Relaxed structures from a DFT study of the reaction Si-CH3 + HBr → Si-Br + CH4 of one molecule with one Si-CH3 bond in organosilicate glass (SiCOH) with one methyl group to each Si (modelled as Si22C22O33H66)

They can include metastable forms, forms that only their symmetry keeps from distorting, and reference structures, such as a clean host or a free molecule. Many lattices were held, and may come from another functional. Learned potentials proposed many of the starting structures, and made any amorphous part.

A cell of the film with the gas or its products, at a minimum along the reaction's path (1 Br, 22 C, 67 H, 33 O and 22 Si atoms), relaxed in r2SCAN+rVV10:
145
Lattice="11.7805 -0.0868 0.4694 -0.0951 12.0112 -0.5051 0.4679 -0.5009 11.1745" pbc="T T T"
O 0.962 5.566 0.275
O 10.783 7.172 0.304
O 0.833 10.708 0.333
H 9.74 3.181 0.436
C 10.452 0.19 0.607
H 10.896 1.19 0.603
H 7.807 9.447 0.608
Si 2.425 10.775 0.688
H 2.688 1.191 0.905
H 9.368 4.853 0.866
Si 2.492 5.649 0.864
H 5.479 8.807 1.062
C 8.647 8.926 1.077
H 7.157 11.682 1.099
O 6.898 2.759 1.219
O 2.76 7.202 1.23
C 9.534 3.851 1.278
H 4.176 0.5 1.52
H 10.113 -0.017 1.628
C 3.087 0.462 1.617
H 8.237 8.077 1.634
H 9.109 9.614 1.788
H 10.437 3.888 1.891
O 2.71 9.75 1.917
H 5.595 7.296 1.972
C 5.216 8.325 2.009
H 0.699 1.389 2.141
H 2.609 3.497 2.074
C 6.7 11.819 2.084
Si 8.072 3.265 2.251
C 2.757 4.553 2.321
Si 3.382 8.301 2.27
H 6.318 10.858 2.435
H 5.952 0.491 2.459
H 2.819 0.776 2.629
H 3.803 4.661 2.637
H 11.126 6.162 2.646
H 0.48 3.034 2.781
H 7.073 5.454 2.834
H 5.744 8.842 2.817
C 0.139 1.998 2.853
H 10.865 1.887 3.038
H 11.156 9.174 3.057
O 8.519 1.979 3.167
H 2.112 4.805 3.167
C 7.332 4.537 3.376
O 9.17 11.612 3.506
Si 7.982 0.569 3.761
H 6.418 4.139 3.831
H 9.689 8.55 3.836
Br 11.031 5.73 4.009
C 2.947 7.841 4.008
C 10.58 9.165 3.99
H 1.865 7.738 4.14
H 8.021 4.8 4.185
H 3.353 11.077 4.185
H 3.408 6.882 4.269
H 4.65 0.348 4.502
Si 10.186 10.867 4.54
Si 0.271 1.371 4.567
O 11.568 11.712 4.623
H 3.313 8.584 4.726
H 11.188 8.67 4.752
H 3.973 4.738 5.035
H 7.479 8.747 5.018
C 4.037 -0.186 5.234
O 7.237 0.821 5.188
O 1.77 1.529 5.162
H 1.301 9.778 5.43
H 6.609 10.234 5.425
H 4.617 11.309 5.419
H 0.924 4.584 5.508
H 5.467 5.409 5.716
C 7.113 9.359 5.851
O 11.001 2.116 5.951
C 4.5 4.96 5.967
O 9.496 10.87 6.027
Si 2.921 0.951 6.153
H 7.861 6.442 6.343
H 6.372 8.768 6.394
O 6.25 2.876 6.52
C 1.186 4.824 6.543
H 1.782 5.741 6.532
H 3.915 5.699 6.518
C 0.966 9.637 6.462
Si 7.179 1.562 6.616
O 3.688 2.261 6.724
H 1.049 8.574 6.707
H 1.81 4.006 6.917
Si 8.527 9.904 6.912
Si 4.783 3.432 6.957
H 11.686 9.813 6.975
O 8.636 2.004 7.107
O 2.243 0.171 7.414
Si 10.208 2.291 7.352
H 8.237 5.109 7.438
C 8.01 6.177 7.397
O 9.416 8.654 7.432
Si 1.915 10.722 7.599
O 6.505 0.547 7.691
O 10.835 6.444 7.714
O 10.331 3.861 7.757
H 7.069 6.346 7.927
H 5.158 7.757 7.879
O 3.367 10.06 7.948
Si 11.47 4.976 8.047
Si 9.411 7.161 8.079
O 8.019 10.744 8.22
H 10.79 0.165 8.42
O 4.761 3.796 8.54
H 1.386 7.614 8.632
C 10.844 1.222 8.696
H 7.402 3.707 8.896
C 5.303 8.156 8.887
H 11.882 1.452 8.959
H 2.708 6.486 9.002
O 1.113 10.978 8.99
Si 6.915 -0.223 9.063
H 6.38 8.253 9.067
Si 4.456 9.78 9.123
O 5.532 11.002 9.112
H 1.897 2.971 9.286
H 2.747 1.426 9.438
C 1.887 7.068 9.438
H 10.226 1.362 9.588
O 11.833 4.859 9.638
H 4.917 7.412 9.592
O 9.355 7.3 9.703
C 2.619 2.412 9.892
H 8.842 3.628 9.913
C 7.751 3.678 9.931
Si 4.21 3.33 9.999
H 2.321 7.796 10.126
O 7.415 0.834 10.179
Si 0.695 5.946 10.285
H 7.466 4.632 10.394
O 11.225 9.056 10.379
O 3.732 9.765 10.567
O 5.341 2.401 10.715
Si 6.964 2.274 10.823
Si 12.035 10.421 10.755
H 2.161 2.283 10.88
O 4.001 4.705 10.86
Si 10.264 7.865 10.935
H 10.047 -0.306 11.121

A cell of the film with the gas or its products, at a minimum along the reaction's path (1 Br, 22 C, 67 H, 33 O and 22 Si atoms), relaxed in r2SCAN+rVV10:
145
Lattice="11.7805 -0.0868 0.4694 -0.0951 12.0112 -0.5051 0.4679 -0.5009 11.1745" pbc="T T T"
O 1.264 5.671 -0.135
H 10.304 4.681 0.328
O 0.841 10.633 0.374
C 10.716 3.682 0.465
H 9.902 2.977 0.631
C 10.457 0.114 0.706
H 8.003 9.292 0.747
H 10.908 1.103 0.795
Si 2.592 5.723 0.794
Si 2.406 10.804 0.803
H 5.553 9.046 0.988
O 2.919 7.268 1.142
C 8.857 8.698 1.091
H 2.609 1.252 1.191
O 7.492 2.802 1.243
H 9.99 11.838 1.19
H 11.369 3.697 1.336
H 7.219 11.721 1.288
H 8.464 7.809 1.593
H 5.759 7.458 1.734
H 9.403 9.298 1.821
C 2.956 0.48 1.88
H 4.049 0.538 1.896
C 5.345 8.462 1.891
O 2.741 9.75 1.993
H 2.232 3.685 2.145
H 0.676 1.733 2.202
Si 3.526 8.334 2.223
C 2.349 4.754 2.34
H 5.997 0.616 2.534
H 6.241 10.982 2.573
C 6.799 -0.1 2.741
H 5.502 4.464 2.708
H 5.892 8.913 2.724
Si 7.605 3.284 2.775
H 2.588 0.706 2.884
H 1.462 5.1 2.88
H 0.167 3.223 3.023
H 3.207 4.87 3.009
Br 8.859 5.114 2.998
H 10.761 1.9 3.115
H 11.221 9.117 3.161
C 11.795 2.056 3.434
H 5.256 2.862 3.421
C 5.93 3.727 3.397
O 8.384 2.108 3.58
O 9.187 11.636 3.562
H 9.742 8.515 3.944
Si 7.968 0.576 3.986
C 3.191 7.813 3.967
H 2.122 7.647 4.135
C 10.626 9.145 4.081
H 3.726 6.895 4.229
H 3.391 11.246 4.321
H 5.984 4.158 4.396
H 4.609 0.587 4.64
Si 0.205 1.406 4.627
Si 10.231 10.874 4.572
O 11.619 11.716 4.591
H 3.521 8.594 4.662
H 0.228 4.936 4.89
H 11.227 8.698 4.881
H 7.445 8.979 4.923
O 1.683 1.638 5.26
C 4.022 0.023 5.37
O 7.267 0.688 5.45
H 4.003 4.965 5.394
H 1.336 9.995 5.494
H 6.498 10.339 5.548
H 4.623 11.562 5.564
H 1.516 5.861 5.676
H 1.493 4.09 5.801
C 0.866 4.986 5.78
C 7.089 9.466 5.84
O 10.852 2.017 6.014
O 9.547 10.916 6.055
Si 2.833 1.097 6.278
H 7.803 6.43 6.287
C 4.37 5.085 6.417
H 5.251 5.734 6.397
H 6.431 8.758 6.352
O 6.112 2.844 6.492
C 1.234 9.624 6.519
H 1.686 8.63 6.561
Si 7.129 1.618 6.764
O 3.531 2.419 6.907
Si 8.526 9.963 6.894
H 3.584 5.588 6.991
O 8.545 2.204 7.233
Si 4.751 3.451 7.167
H 11.944 9.426 7.197
C 7.978 6.178 7.339
Si 10.152 2.334 7.437
H 8.209 5.111 7.387
O 9.376 8.668 7.351
O 2.152 0.278 7.504
O 10.812 6.503 7.625
Si 11.569 5.061 7.726
Si 2.001 10.82 7.699
O 10.439 3.896 7.783
O 6.485 0.69 7.928
H 7.055 6.355 7.899
Si 9.379 7.178 8
H 5.12 7.933 7.991
O 3.524 10.37 8.094
O 8.047 10.788 8.219
H 10.635 0.174 8.455
H 1.529 7.98 8.536
O 0.629 5.076 8.649
C 10.767 1.219 8.751
O 4.997 3.619 8.761
H 2.957 6.966 8.824
H 11.835 1.38 8.934
H 7.586 3.88 9.032
C 5.388 8.346 8.968
H 6.478 8.449 9.013
O 1.141 10.995 9.063
Si 7.042 -0.136 9.212
C 2.062 7.395 9.288
Si 4.565 9.974 9.281
H 2.298 2.667 9.412
O 5.695 11.143 9.4
O 9.307 7.351 9.616
H 10.232 1.375 9.688
H 5.097 7.612 9.727
H 3.168 1.203 9.882
Si 0.976 6.054 9.909
C 8.001 3.794 10.037
H 9.09 3.782 9.961
H 2.382 8.063 10.089
C 2.958 2.237 10.173
O 7.733 0.887 10.257
Si 4.508 3.225 10.264
O 11.252 9.044 10.326
H 7.719 4.699 10.591
O 3.799 9.923 10.699
H 11.757 2.895 10.759
Si 10.346 7.774 10.801
Si 12.047 10.384 10.796
Si 7.338 2.331 10.919
O 5.709 2.401 10.999
O 11.382 6.539 11.046
H 2.396 2.23 11.111
O 4.303 4.612 11.102
H 10.074 -0.315 11.197

A cell of the film after the reaction, with the volatile product taken out (1 Br, 21 C, 63 H, 33 O and 22 Si atoms), relaxed in r2SCAN+rVV10:
140
Lattice="11.7805 -0.0868 0.4694 -0.0951 12.0112 -0.5051 0.4679 -0.5009 11.1745" pbc="T T T"
O 1.051 5.568 0.056
O 0.783 10.796 0.387
C 10.378 0.227 0.63
H 10.804 1.235 0.651
Si 2.495 5.677 0.806
Si 2.365 10.833 0.776
H 7.844 9.204 0.86
H 5.41 9.005 1.022
H 2.81 1.251 1.101
O 2.75 7.234 1.171
C 8.768 8.726 1.199
H 7.243 11.683 1.209
O 7.183 2.726 1.307
H 10.015 -0.005 1.637
H 8.496 7.818 1.746
C 3.064 0.471 1.824
H 5.604 7.419 1.771
H 4.157 0.42 1.861
C 5.19 8.422 1.923
H 9.263 9.412 1.889
Br 9.655 4.562 1.989
O 2.622 9.748 1.96
H 2.446 3.571 2.108
H 0.721 1.509 2.196
Si 3.364 8.316 2.231
C 2.588 4.634 2.322
H 6.042 0.573 2.492
H 6.3 10.928 2.514
Si 7.942 3.292 2.615
C 6.843 -0.148 2.674
H 2.706 0.77 2.812
H 3.59 4.743 2.756
H 5.725 8.876 2.764
H 0.325 3.099 2.88
H 10.828 1.848 3.042
H 1.859 4.93 3.084
H 6.478 5.198 3.075
H 11.227 9.07 3.211
C 11.862 1.947 3.376
O 8.526 2.019 3.437
C 6.801 4.314 3.634
O 9.207 11.563 3.551
Si 8.019 0.535 3.903
H 5.916 3.726 3.901
C 2.994 7.814 3.972
H 9.736 8.48 3.971
H 1.917 7.685 4.128
C 10.624 9.099 4.127
H 3.489 6.872 4.229
H 3.359 11.211 4.279
H 4.611 0.528 4.622
Si 0.208 1.373 4.607
H 7.276 4.639 4.564
Si 10.233 10.834 4.599
O 11.614 11.686 4.627
H 3.347 8.574 4.68
H 11.21 8.64 4.93
H 7.43 8.908 4.984
H 0.38 4.99 5.06
O 1.683 1.622 5.236
H 4.03 4.884 5.218
C 4.003 -0.03 5.34
O 7.28 0.706 5.343
H 1.303 9.902 5.477
H 6.536 10.347 5.495
H 4.585 11.486 5.539
C 7.075 9.467 5.859
O 10.857 2.015 5.98
C 0.927 5.021 6.011
H 1.584 5.896 5.987
H 1.544 4.12 6.072
O 9.529 10.911 6.076
Si 2.827 1.06 6.246
C 4.422 5.043 6.228
H 5.345 5.625 6.152
O 6.116 2.813 6.433
H 7.724 6.522 6.399
H 6.368 8.827 6.394
C 1.091 9.622 6.513
Si 7.121 1.577 6.692
H 1.412 8.587 6.655
H 3.689 5.635 6.783
O 3.54 2.383 6.859
Si 8.503 9.97 6.922
Si 4.749 3.44 7.067
H 11.786 9.568 7.123
O 8.534 2.131 7.201
Si 10.131 2.344 7.39
H 8.188 5.15 7.413
C 7.933 6.212 7.43
O 9.351 8.683 7.407
O 2.132 0.249 7.471
O 10.324 3.931 7.679
O 10.77 6.521 7.742
Si 1.913 10.795 7.67
O 6.452 0.632 7.831
Si 11.479 5.056 7.841
H 7.019 6.337 8.017
H 5.077 7.877 7.973
O 3.416 10.277 8.05
Si 9.337 7.211 8.094
O 8.008 10.799 8.239
H 10.634 0.276 8.607
H 1.468 7.763 8.568
O 4.948 3.68 8.659
C 10.785 1.345 8.779
H 11.858 1.513 8.918
O 0.354 4.955 8.856
H 2.846 6.698 8.92
C 5.307 8.296 8.958
H 6.395 8.403 9.041
O 1.062 11.003 9.033
H 7.694 3.81 9.058
Si 6.95 -0.151 9.167
Si 4.471 9.921 9.236
H 2.135 2.754 9.343
O 5.586 11.11 9.306
C 1.974 7.198 9.356
H 3.046 1.279 9.687
H 10.278 1.614 9.71
O 9.251 7.412 9.705
H 4.992 7.563 9.707
C 2.841 2.293 10.042
Si 4.385 3.292 10.137
C 7.974 3.757 10.112
Si 0.811 5.958 10.063
H 2.33 7.903 10.11
O 7.565 0.892 10.236
H 9.066 3.725 10.176
O 11.193 9.087 10.44
H 7.645 4.688 10.59
O 3.705 9.879 10.656
Si 11.98 10.465 10.803
Si 7.177 2.322 10.931
O 5.554 2.466 10.916
O 4.121 4.696 10.93
Si 10.274 7.826 10.91
H 2.33 2.226 11.009
H 9.99 -0.271 11.121
O 11.281 6.577 11.19

A cell of the film after the reaction, with the volatile product taken out (1 Br, 21 C, 63 H, 33 O and 22 Si atoms), relaxed in r2SCAN+rVV10:
140
Lattice="11.7805 -0.0868 0.4694 -0.0951 12.0112 -0.5051 0.4679 -0.5009 11.1745" pbc="T T T"
O 1.062 5.565 0.028
O 0.807 10.772 0.353
C 10.408 0.222 0.609
H 10.842 1.226 0.631
Si 2.389 10.825 0.739
Si 2.504 5.676 0.78
H 7.857 9.199 0.842
H 5.41 9.047 0.899
H 2.769 1.25 1.061
O 2.753 7.233 1.148
C 8.78 8.718 1.177
H 7.239 11.666 1.19
O 7.176 2.729 1.289
H 5.61 7.415 1.54
H 10.048 -0.009 1.618
H 8.505 7.809 1.722
C 3.07 0.475 1.771
H 4.164 0.456 1.769
C 5.228 8.415 1.775
Br 9.698 4.518 1.905
H 9.279 9.4 1.867
O 2.665 9.751 1.928
H 2.443 3.572 2.086
H 0.739 1.522 2.177
Si 3.418 8.319 2.174
C 6.753 11.853 2.153
C 2.597 4.634 2.297
H 6.045 0.563 2.481
H 6.305 10.922 2.509
Si 7.974 3.288 2.577
H 5.821 8.807 2.607
H 3.603 4.734 2.725
H 2.736 0.761 2.771
H 0.34 3.105 2.876
H 10.845 1.856 3.024
H 1.876 4.94 3.061
H 6.602 5.256 3.084
H 11.239 9.061 3.177
O 8.545 2.008 3.398
C 11.878 1.953 3.361
O 9.22 11.555 3.525
C 6.882 4.342 3.619
Si 8.034 0.53 3.876
H 5.971 3.792 3.878
C 3.123 7.829 3.934
H 9.753 8.471 3.942
H 2.054 7.691 4.131
C 10.641 9.091 4.094
H 3.636 6.893 4.178
H 3.362 11.206 4.247
H 4.633 0.508 4.607
Si 0.225 1.366 4.586
H 7.378 4.622 4.553
H 3.495 8.598 4.621
Si 10.251 10.827 4.569
O 11.634 11.677 4.591
H 11.231 8.632 4.895
H 7.45 8.943 4.937
H 0.385 5.007 5.032
O 1.7 1.616 5.214
H 4.019 4.881 5.204
C 4.013 -0.047 5.317
O 7.299 0.712 5.317
H 1.345 9.885 5.437
H 6.542 10.361 5.482
H 4.583 11.455 5.516
C 7.092 9.479 5.825
O 10.871 1.996 5.965
H 1.545 4.119 6.032
C 0.935 5.025 5.982
H 1.599 5.894 5.964
O 9.555 10.904 6.048
H 5.345 5.622 6.123
Si 2.843 1.051 6.222
C 4.424 5.037 6.209
H 6.391 8.82 6.347
O 6.135 2.818 6.408
H 7.695 6.539 6.394
C 1.118 9.609 6.472
H 1.437 8.575 6.622
Si 7.135 1.577 6.668
O 3.561 2.37 6.835
H 3.697 5.627 6.774
Si 8.52 9.972 6.894
Si 4.763 3.434 7.043
H 11.812 9.556 7.067
O 8.548 2.126 7.184
O 2.144 0.242 7.447
Si 10.145 2.337 7.371
H 8.21 5.148 7.359
C 7.939 6.206 7.409
O 9.357 8.68 7.383
O 10.335 3.927 7.645
Si 1.929 10.784 7.636
O 10.778 6.519 7.717
O 6.461 0.633 7.804
Si 11.488 5.054 7.814
H 5.095 7.88 7.914
H 7.04 6.299 8.024
O 3.433 10.269 8.015
Si 9.343 7.207 8.069
O 8.029 10.808 8.207
H 10.642 0.281 8.61
O 4.963 3.673 8.635
H 1.45 7.777 8.556
C 10.797 1.352 8.77
O 0.36 4.948 8.829
H 11.871 1.517 8.906
H 2.833 6.704 8.856
C 5.314 8.279 8.909
H 7.691 3.806 9.034
H 6.401 8.371 9.012
O 1.074 10.981 8.999
Si 6.963 -0.152 9.138
Si 4.489 9.909 9.197
H 2.141 2.768 9.31
C 1.972 7.196 9.322
O 5.605 11.096 9.271
H 4.976 7.538 9.641
H 3.044 1.288 9.651
H 10.293 1.633 9.699
O 9.258 7.407 9.681
C 2.843 2.301 10.009
Si 0.819 5.952 10.035
Si 4.391 3.292 10.112
C 7.973 3.754 10.088
H 2.346 7.888 10.079
O 7.567 0.891 10.215
H 9.064 3.721 10.152
O 11.199 9.079 10.417
H 7.645 4.686 10.565
O 3.727 9.866 10.619
Si 11.998 10.452 10.775
Si 7.176 2.32 10.91
O 5.553 2.462 10.896
O 4.132 4.698 10.903
Si 10.281 7.817 10.886
H 2.328 2.234 10.973
H 10.018 -0.269 11.104
O 11.29 6.57 11.163

A cell of the film after the gas was taken out (22 C, 66 H, 33 O and 22 Si atoms), relaxed in r2SCAN+rVV10:
143
Lattice="11.7805 -0.0868 0.4694 -0.0951 12.0112 -0.5051 0.4679 -0.5009 11.1745" pbc="T T T"
O 1.03 5.511 0.048
O 0.801 10.727 0.309
C 10.402 0.17 0.562
H 10.845 1.17 0.573
Si 2.382 10.776 0.7
Si 2.495 5.622 0.761
H 7.844 9.248 0.754
H 5.406 8.96 0.899
H 2.768 1.198 1.019
O 2.75 7.179 1.122
C 8.74 8.743 1.126
H 7.214 11.637 1.134
O 7.162 2.685 1.246
H 10.179 3.559 1.186
H 9.257 5.062 1.274
H 10.046 -0.05 1.575
H 5.613 7.364 1.626
C 3.06 0.426 1.735
H 4.154 0.407 1.747
H 8.413 7.857 1.681
C 9.553 4.174 1.842
C 5.21 8.369 1.8
H 9.238 9.42 1.822
O 2.646 9.7 1.889
H 0.725 1.49 2.123
H 2.47 3.514 2.068
C 6.734 11.824 2.1
Si 3.392 8.269 2.157
C 2.632 4.576 2.273
H 6.037 0.546 2.432
Si 8.073 3.263 2.475
H 6.279 10.897 2.455
H 5.772 8.814 2.627
H 2.714 0.714 2.73
H 10.185 4.515 2.67
H 3.653 4.674 2.664
H 0.344 3.074 2.826
H 10.833 1.828 2.984
H 6.69 5.239 2.991
H 1.941 4.882 3.064
H 11.207 9.031 3.109
C 11.87 1.924 3.31
O 8.563 1.955 3.337
C 7.002 4.339 3.536
O 9.195 11.501 3.48
Si 8.024 0.5 3.817
H 6.101 3.8 3.846
C 3.06 7.777 3.909
H 9.74 8.435 3.912
C 10.631 9.056 4.042
H 1.988 7.63 4.084
H 3.574 6.845 4.163
H 3.375 11.157 4.21
H 7.521 4.654 4.448
H 4.623 0.476 4.547
Si 0.217 1.332 4.536
Si 10.234 10.789 4.521
O 11.612 11.647 4.541
H 3.411 8.546 4.607
H 11.242 8.601 4.828
H 7.437 8.815 4.952
H 4.02 4.83 5.142
H 0.47 4.951 5.077
O 1.694 1.568 5.164
C 4.018 -0.081 5.268
O 7.29 0.672 5.262
H 1.334 9.838 5.394
H 6.591 10.307 5.387
H 4.603 11.44 5.466
C 7.091 9.424 5.796
O 10.872 1.979 5.913
H 5.394 5.538 6.012
O 9.551 10.853 6.009
H 1.585 4.066 6.128
C 0.974 4.97 6.051
C 4.451 4.996 6.134
H 1.635 5.842 6.063
Si 2.841 1.01 6.173
H 6.353 8.834 6.348
O 6.131 2.771 6.373
H 7.671 6.513 6.38
C 1.103 9.569 6.43
Si 7.13 1.528 6.617
H 1.41 8.532 6.587
H 3.763 5.629 6.699
O 3.551 2.336 6.783
Si 8.519 9.923 6.861
Si 4.758 3.398 6.991
H 11.797 9.529 7.023
O 8.546 2.072 7.133
Si 10.14 2.291 7.323
H 8.201 5.109 7.315
O 2.148 0.196 7.399
C 7.928 6.165 7.387
O 9.357 8.634 7.362
O 10.325 3.877 7.622
Si 1.923 10.74 7.59
O 10.768 6.466 7.698
O 6.46 0.577 7.751
Si 11.472 5.001 7.83
H 5.096 7.829 7.875
H 7.034 6.244 8.011
Si 9.336 7.161 8.047
O 3.422 10.214 7.974
O 8.027 10.761 8.173
H 10.663 0.219 8.526
H 1.421 7.686 8.536
O 4.937 3.65 8.584
C 10.794 1.289 8.71
H 11.862 1.474 8.87
H 2.796 6.614 8.883
C 5.303 8.228 8.873
H 7.69 3.749 8.988
H 6.389 8.32 8.988
O 1.067 10.939 8.954
Si 6.956 -0.198 9.092
Si 4.481 9.859 9.155
O 5.597 11.045 9.22
H 2.123 2.723 9.266
O 12.066 4.808 9.339
C 1.933 7.126 9.325
H 3.028 1.243 9.602
H 10.264 1.539 9.633
H 4.957 7.487 9.601
O 9.252 7.353 9.66
C 2.829 2.256 9.961
C 7.968 3.703 10.043
Si 4.375 3.251 10.061
H 9.06 3.668 10.102
Si 0.774 5.9 10.064
H 2.306 7.838 10.064
O 7.553 0.847 10.168
O 11.202 9.024 10.374
H 7.639 4.641 10.509
O 3.722 9.819 10.58
Si 11.995 10.402 10.729
O 5.541 2.425 10.838
H 2.322 2.189 10.93
Si 7.165 2.273 10.877
O 4.1 4.651 10.858
Si 10.264 7.787 10.867
H 10.009 -0.32 11.061
O 11.251 6.532 11.199

A cell of the film with the gas or its products, at a minimum along the reaction's path (1 Br, 22 C, 67 H, 33 O and 22 Si atoms), relaxed in r2SCAN+rVV10:
145
Lattice="11.9226 0.101 -0.072 0.0994 11.7058 -0.0318 -0.0716 -0.0326 11.9666" pbc="T T T"
O 2.25 3.696 0.043
O 4.652 4.75 -0.036
O 6.118 0.187 0.244
O 0.826 1.481 0.282
Si 4.542 0.59 0.383
O 4.415 2.193 0.406
Si 3.732 3.643 0.714
Si 10.104 10.642 0.704
O 8.481 10.679 0.928
O 10.569 0.408 1.105
O 7.042 4.687 1.104
H 3.067 8.724 1.082
H 4.596 7.832 1.174
H 8.385 2.131 1.274
H 3.063 6.982 1.396
Si 7.311 11.683 1.415
Si 11.785 1.402 1.507
H 11.972 9.295 1.505
H 8.104 7.533 1.578
C 3.592 7.918 1.607
H 10.477 8.359 1.58
H 0.375 5.521 1.712
C 10.904 9.352 1.746
O 11.14 2.849 1.848
O 4.111 11.687 1.763
C 7.834 1.592 2.051
O 9.353 4.693 2.336
H 7.002 2.231 2.367
Si 7.827 5.234 2.41
C 3.69 3.949 2.527
C 7.785 7.072 2.517
O 6.472 10.928 2.64
H 6.766 7.411 2.728
H 1.383 11.38 2.731
Si 10.776 4.094 2.819
H 3.304 4.946 2.759
C 0.135 5.307 2.76
H 10.799 9.588 2.81
H 8.508 1.466 2.906
H 4.707 3.898 2.932
C 0.798 0.624 3.011
H 3.07 3.212 3.05
Si 4.897 11.184 3.105
H 11.706 6.336 3.151
H 1.58 1.318 3.338
H 1.058 5.004 3.263
H 8.43 7.447 3.32
Si 3.677 8.293 3.414
O 4.242 9.82 3.627
O 7.083 4.536 3.688
H 1.275 8.76 3.827
H 0.121 0.461 3.855
H 7.647 10.671 3.89
H 5.207 1.681 4.142
O 4.76 7.29 4.123
O 10.683 3.517 4.344
H 1.734 7.126 4.339
C 2.064 8.169 4.306
C 4.762 0.738 4.472
H 3.736 0.943 4.797
Br 8.727 10.619 4.879
H 11.572 7.579 5.192
H 5.326 0.387 5.344
Si 7.2 4.797 5.295
H 2.16 8.514 5.343
H 9.816 7.344 5.385
O 6.719 6.318 5.602
Si 5.327 7.15 5.646
O 8.765 4.72 5.701
H 6.129 9.463 5.713
Si 10.127 3.846 5.839
H 5.162 3.564 5.925
C 10.752 7.557 5.913
H 0.187 11.279 5.926
H 6.607 2.544 6.092
H 1.945 11.183 6.081
H 9.199 1.599 6.218
C 6.214 3.557 6.228
H 10.667 8.554 6.356
C 5.612 8.801 6.414
O 4.222 6.271 6.467
O 11.188 4.804 6.624
C 1.029 11.509 6.588
H 0.976 0.891 6.738
H 4.665 9.275 6.696
C 9.822 2.299 6.783
H 10.746 1.779 7.051
Si 11.012 6.306 7.237
H 6.26 3.796 7.296
H 6.247 8.713 7.3
H 3.768 1.232 7.559
H 9.298 2.543 7.715
H 2.239 4.326 7.903
O 0.999 9.033 7.932
Si 3.905 6.119 8.057
H 8.257 11.304 8.087
H 3.863 3.663 8.168
O 0.431 6.485 8.193
Si 0.834 10.625 8.191
H 4.817 11.579 8.154
O 9.731 6.303 8.252
C 3.185 4.478 8.434
C 4.208 0.803 8.465
O 2.908 7.323 8.496
H 4.971 1.5 8.829
Si 1.355 7.688 8.778
O 11.29 11.026 8.757
O 5.305 6.34 8.858
O 9.912 8.802 9.015
O 7.593 7.581 9.173
C 8.484 11.3 9.159
Si 9.193 7.373 9.348
O 1.985 11.051 9.257
H 5.154 9.482 9.376
H 8.485 0.635 9.519
H 6.166 3.725 9.528
H 2.987 4.404 9.508
Si 10.019 10.349 9.513
H 7.63 10.865 9.689
Si 2.926 0.495 9.752
H 11.107 2.909 9.796
H 0.143 4.293 9.772
Si 6.154 7.29 9.868
O 2.113 1.868 10.056
H 7.824 3.895 10.128
C 5.299 8.864 10.267
C 11.729 3.601 10.376
C 6.79 3.685 10.426
C 1.146 7.942 10.59
H 4.312 8.675 10.699
H 6.749 2.666 10.828
H 0.147 8.294 10.861
H 1.863 8.702 10.922
C 9.607 6.79 11.047
H 5.878 9.449 10.991
H 1.356 7.017 11.141
O 10.32 10.302 11.11
O 3.727 11.657 11.094
Si 1.222 2.608 11.201
H 11.1 4.052 11.151
O 6.419 6.438 11.233
H 10.688 6.678 11.173
H 9.143 5.822 11.259
Si 6.183 4.894 11.68
H 9.245 7.5 11.796
